DFT results

| Compound | Case | Theory | Remark | Thermochemical threshold energy at 0 K [eV] |
|---|---|---|---|---|
| gas-phase dissociative electron attachment e⁻ + SnCl3(OtBu) → SnCl2(OtBu)⁻ + Cl | - | ωB97M-V//ωB97X-D3(BJ) | not checked against measurements | -0.14 |
| gas-phase dissociative electron attachment e⁻ + GeCl2(PMe3) → GeCl(PMe3) + Cl⁻ | - | ωB97M-V//ωB97X-D3(BJ) | not checked against measurements | 0.43 |
| gas-phase ion-pair formation e⁻ + SnF(dmamp) → SnF⁻ + dmamp⁺ (rearranged) + e⁻ | dmamp: 1-dimethylamino-2-methyl-2-propoxo | r2SCAN-D4//ωB97X-D3(BJ) | not checked against measurements | 7.83 |
| the gas-phase ion-pair formation e⁻ + Al(NH2) → Al⁺ + NH2⁻ + e⁻ | - | B2GP-PLYP-D3(BJ)//ωB97X-D3(BJ) | not checked against measurements | 9.56 |
| gas-phase dissociative ionization e⁻ + SiF(OEt) → Si(OEt) + F⁺ + 2 e⁻ | - | B2GP-PLYP-D3(BJ)//ωB97X-D3(BJ) | not checked against measurements | 23.82 |
| F⁻ + CH2FCHF⁺ ion-pair channel of gas-phase CH2FCHF2 under electron impact | parent molecule: 1,1,2-trifluoroethane | r2SCAN-D4//ωB97X-D3(BJ) | not checked against measurements | 10.15 |
| fragmentation of gaseous HC3N into C2H and CN⁻ upon electron capture | parent molecule: cyanoacetylene | CCSD(T)//ωB97X-D3(BJ) | not checked against measurements | 2.63 |
| gas-phase dissociative ionization e⁻ + VO(OMe)2 → VO(OMe) + OCH3⁺ (rearranged) + 2 e⁻ | - | B2GP-PLYP-D3(BJ)//ωB97X-D3(BJ) | not checked against measurements | 11.70 |
| electron-impact dissociative attachment of SeHCl gas forming SeH and Cl⁻ | - | r2SCAN-D4//ωB97X-D3(BJ) | not checked against measurements | -1.04 |
| gas-phase ion-pair formation e⁻ + i-C3F7OCH3 → CF3CF(O)CF3⁻ + CH3⁺ + e⁻ | parent molecule: heptafluoroisopropyl methyl ether | r2SCAN-D4//ωB97X-D3(BJ) | not checked against measurements | 9.32 |
| the gas-phase dissociative ionization e⁻ + GaF2Br → GaF2⁺ + Br + 2 e⁻ | - | B2GP-PLYP-D3(BJ)//ωB97X-D3(BJ) | not checked against measurements | 12.79 |
| dissociative ionization of gaseous BiOF into BiO + F⁺ + 2 e⁻ by electron impact | - | B2GP-PLYP-D3(BJ)//ωB97X-D3(BJ) | not checked against measurements | 21.24 |
| fragmentation of gaseous LaCl2(NCO) into LaCl2 and NCO⁻ upon electron capture | - | r2SCAN-D4//ωB97X-D3(BJ) | not checked against measurements | 1.73 |
| gas-phase dissociative attachment (e + CF3CH2OH → OH + CF3CH2⁻) | parent molecule: 2,2,2-trifluoroethanol | CCSD(T)//ωB97X-D3(BJ) | not checked against measurements | 2.60 |
| electron-impact dissociative attachment of InH2(NH3) gas forming InH(NH3) and H⁻ | - | B2GP-PLYP-D3(BJ)//ωB97X-D3(BJ) | not checked against measurements | 1.01 |
| gas-phase reaction e + GaS → S⁺ + Ga + 2e | - | CCSD(T)//ωB97X-D3(BJ) | not checked against measurements | 13.77 |
| the gas-phase dissociative ionization e⁻ + WCl5(NH2) → WCl4(NH2) + Cl⁺ + 2 e⁻ | - | PBE0-D3(BJ)//ωB97X-D3(BJ) | not checked against measurements | 14.92 |
| Br⁻ + AsFBr⁺ ion-pair channel of gas-phase AsFBr2 under electron impact | - | PBE0-D3(BJ)//ωB97X-D3(BJ) | not checked against measurements | 8.18 |
| gas-phase DEA reaction BCl(PH3) + e⁻ → B(PH3)⁻ + Cl | - | PBE0-D3(BJ)//ωB97X-D3(BJ) | not checked against measurements; a ground state's spin is unsure; the neutral has a lower form | 3.78 |
| dissociative ionization of gaseous IrF(NH2) into Ir(NH2) + F⁺ + 2 e⁻ by electron impact | - | ωB97M-V//ωB97X-D3(BJ) | not checked against measurements; a ground state's spin is unsure | 22.11 |
| gas-phase dissociative electron attachment e⁻ + ZnH(tBu) → Zn(tBu)⁻ + H | - | ωB97M-V//ωB97X-D3(BJ) | not checked against measurements | 2.33 |
| the gas-phase dissociative electron attachment e⁻ + SiF3(OtBu) → SiF2(OtBu)⁻ + F | - | r2SCAN-D4//ωB97X-D3(BJ) | not checked against measurements | 5.15 |
| dissociative ionization of gaseous CHF2 into CHF + F⁺ + 2 e⁻ by electron impact | - | B2GP-PLYP-D3(BJ)//ωB97X-D3(BJ) | not checked against measurements | 22.27 |
| gas-phase electron–CF3CH2I collision process yielding the CH2ICF2⁺ fragment ion, a neutral F atom and 2 free electrons | parent molecule: 1,1,1-trifluoro-2-iodoethane | CCSD(T)//ωB97X-D3(BJ) | - | 12.97 |